Within DFT (PBEsol), the (101) facet of Pd2AgCu3 (space group P4/mmm) (8.5 Å thick film) is found to have a DOS within ~0.2 eV of EF of 0.373 states/eV per atom.
Within DFT-LDA, the neutral F_i defect in ordered Mg0.625Zn0.375O (space group F222) (supercell size: 32 atoms) (remark: doubtful) is found to have a calculated largest gap near EF of 1.550 eV.
LaAlGeO5 (space group C2/c) was studied in DFT (PBEsol), where its formation enthalpy equals -2.8 eV/atom.
Within HSE06 hybrid DFT, the Sb_V defect in L12 VRh3 (1 in every 8 substituted) is found to have a ΔE_sub of 0.1 eV.
HfRhPdSn (space group F-43m) was studied in HSE06 hybrid DFT, where its calculated Eg equals 0.0 eV.
The As_P defect in Pd2SnP (space group Pnma) (1 in every 8 substituted) was studied in r2SCAN+SOC (remark: doubtful: it includes the strain energy of another functional's geometry), where its ΔE_sub equals 0.1 eV.
Within vdW-DF3-opt1, Cd substituting for Si in 1T-SiTe2 (space group P-3m1) (1 in 9) (remark: doubtful) is found to have a DOS within ~0.4 eV of EF of 0.455 states/eV per atom.
Ti3Rh3Pt3Cu2Pd (space group P-1) was studied in PET-OMat-S (machine-learned potential), where its atomic volume equals 14 Å³/atom.
The (110) surface of Y4NbN5 (space group I4) (15.8 Å film) was studied in r2SCAN+SOC, where its DOS within ~0.2 eV of EF equals 0.340 states/eV per atom.
Within SOGGA, La2Cu3GaGe4 (space group P-4m2) is found to have a DOS within ~0.4 eV of EF of 0.279 states/eV per atom.
Within r2SCAN meta-GGA, Ir2CoNi (space group I-4m2) (remark: without LO-TO splitting) is found to have an ω_max(Γ) of 254 cm-1.
InSiTe3 (space group P-31m) was studied in CAM-B3LYP, where its calculated largest gap near EF equals 3.582 eV and its calculated gap between the highest occupied and lowest unoccupied levels equals 3.582 eV.
PtIn2 (space group Fm-3m) was studied in HSE06 hybrid DFT, where its DOS within ~0.4 eV of EF equals 0.328 states/eV per atom.
Within DFT (PBEsol), a neutral Al vacancy in MgY2Al (space group P4/mmm) (32-atom cell) is found to have a DOS within ~0.4 eV of EF of 0.813 states/eV per atom.
The Co_Ni defect in Sc3Ni2Ga (space group P4/mmm) (1 in every 8 substituted) was studied in MACE-MPA-0 (machine-learned potential), where its ΔE_sub equals 0.3 eV.
Within HSE06 hybrid DFT, the (010) facet of Hf2Mo3Si4 (space group P21/c) (6.7 Å thick film) (remark: doubtful: it includes the strain energy of another functional's geometry) is found to have a surface formation energy of 2.4 J m-2.
Ba2TlPCl2 (space group P-6m2) was studied in DFT (PBEsol), where its formation enthalpy equals -1.4 eV/atom.
Within r2SCAN meta-GGA, Mg2Pt3Al (space group Cmmm) is found to have a cell length a of 4.131 Å, a b lattice parameter of 12.39 Å and a cell length c of 7.057 Å.
Within DFT (PBEsol), RhAl3 (space group P63/mmc) is found to have a DOS within ~0.2 eV of EF of 0.211 states/eV per atom, an arithmetic mean of the Voigt and Reuss shear moduli of 56.21 GPa, a Young's modulus (Voigt–Reuss–Hill average) of 149.2 GPa, a c11 of 234.4 GPa, a c12 of 163.2 GPa and a c13 of 48.14 GPa.
Sc4Rh2Ga (space group R-3m) was studied in HISS, where its calculated Eg equals 0.0 eV.
Within rev-vdW-DF2, Cu4C4N4TeSeS2 (space group Cm) (remark: doubtful: it includes the strain energy of another functional's geometry) is found to have an excess enthalpy over a mechanical mixture of Pm Cu2C2N2SeS and Pm Cu2C2N2TeS of 2.129 meV atom⁻¹.
The (110) facet of ordered Mg0.5Zn0.5Te (space group I-42d) (6.7 Å thick film) was studied in r2SCAN+rVV10, where its CBM depth below vacuum equals 3.4 eV.
Nb2Mn3Ge (space group R-3m) was studied in PBEsol+DMFT, where its maximum dynamically screened moment of a d shell in the paramagnetic state equals 1.364 Bohr magnetons and its max. instantaneous d moment equals 2.401 Bohr magnetons.
The (100) facet of Pd6CuAs (space group I4/mmm) (8.1 Å thick film) was studied in HSE06 hybrid DFT, where its calculated Eg equals 0.0 eV.
Within r2SCAN meta-GGA, the Au_Ti defect in Ti2Ag (space group I4/mmm) (1 in every 18 substituted) is found to have a ΔE_sub of -0.1 eV.
Within HSE06 hybrid DFT, Bi2Se3O10 (space group C2/c) is found to have a calculated largest gap near EF of 5.103 eV and a calculated gap between the highest occupied and lowest unoccupied levels of 5.103 eV.
Within DFT (PBEsol), the (100) facet of FeCo8 (space group I4/mmm) (14.8 Å thick film) is found to have a DOS within ~0.2 eV of EF of 1.097 states/eV per atom, a spin polarization near EF of -67.67 % and a highest spin moment of any atom of 2.573 Bohr magnetons.
NbIrNi4 (space group F-43m) was studied in DFT (PBEsol), where its DOS within ~0.4 eV of EF equals 1.116 states/eV per atom.
The neutral V_Te defect in Sc2SbTe (space group R3m) (supercell size: 28 atoms) was studied in r2SCAN meta-GGA, where its DOS within ~0.4 eV of EF equals 0.642 states/eV per atom.
Within DFT (PBEsol), the neutral V_Fe defect in FeAlSi (space group I4mm) (supercell size: 27 atoms) is found to have a DOS within ~0.4 eV of EF of 0.398 states/eV per atom, a spin polarization near EF of -0.17 %, a net spin magnetization integrated over the cell of 6.626 Bohr magnetons and a highest spin moment of any atom of 1.061 Bohr magnetons.
Within DFT (PBEsol), the (110) facet of Ca2LaRh (space group Cmcm) (7.5 Å thick film) is found to have a surface formation energy of 0.9 J m-2.
AlBN2 (space group P3m1) was studied in MACE-MPA-0 (machine-learned potential), where its atomic volume equals 8 Å³/atom.